Calculations on Sc3Cu3Bi4 [I-43d, #220] with r2SCAN shifted to the HSE06 gap+SOC yield a refractive index at long wavelengths of 5.78, an electronic permittivity of 33.4, a refractive index at 589 nm of 4.37, an onset of direct absorption at 1 per μm of 0.61 eV, a computed onset above band gap of 0.20 eV and an onset of direct absorption at 10 per μm of 0.86 eV. With r2SCAN+rVV10 shifted to the HSE06 gap, we obtain for CsLiSrBr4 [P21/m, #11] a refractive index at long wavelengths of 1.74, an electronic permittivity of 3.01, a refractive index at 589 nm of 1.76, a birefringence at long wavelengths of 0.022, a birefringence at 589 nm of 0.022 and a Abbe number of 37. Calculations on MgNiMoO(PO4)2 [Pnma] with r2SCAN+U shifted to the HSE06 gap yield a refractive index at long wavelengths of 1.83, an electronic permittivity of 3.37, a refractive index at 589 nm of 1.92, a birefringence at long wavelengths of 0.067, a birefringence at 589 nm of 0.037 and an onset of direct absorption at 1 per μm of 2.19 eV. Calculations on C34H22N6O14Zn4 [P-1, #2] with r2SCAN+rVV10 shifted to the HSE06 gap yield a refractive index at long wavelengths of 1.79, an electronic permittivity of 3.20, a refractive index at 589 nm of 1.83, a birefringence at long wavelengths of 0.266, a birefringence at 589 nm of 0.289 and a Abbe number of 25. With r2SCAN shifted to the HSE06 gap, we obtain for K3CuH4 [Pmmn, #59] a refractive index at long wavelengths of 1.82, an electronic permittivity of 3.32, a refractive index at 589 nm of 1.90, a birefringence at long wavelengths of 0.031, a birefringence at 589 nm of 0.046 and a Abbe number of 13. Calculations on ZnNiMnO(PO4)2 [Pnma] with r2SCAN+U shifted to the HSE06 gap yield a refractive index at long wavelengths of 1.87, an electronic permittivity of 3.51, a refractive index at 589 nm of 1.93, a birefringence at long wavelengths of 0.020, a birefringence at 589 nm of 0.018 and an onset of direct absorption at 1 per μm of 3.56 eV. With r2SCAN+U+rVV10 shifted to the HSE06 gap, we obtain for Cs2VBr5 [I4mm, #107] a refractive index at long wavelengths of 1.77, an electronic permittivity of 3.12, a refractive index at 589 nm of 1.82, a birefringence at long wavelengths of 0.029, a birefringence at 589 nm of 0.030 and an onset of direct absorption at 1 per μm of 2.87 eV. Calculations on CaTiTa(PO4)3 [R3c, #161] with r2SCAN+U shifted to the HSE06 gap yield a refractive index at long wavelengths of 1.73, an electronic permittivity of 3.00, a refractive index at 589 nm of 1.87, a birefringence at long wavelengths of 0.075, a birefringence at 589 nm of 0.130 and an onset of direct absorption at 1 per μm of 2.06 eV.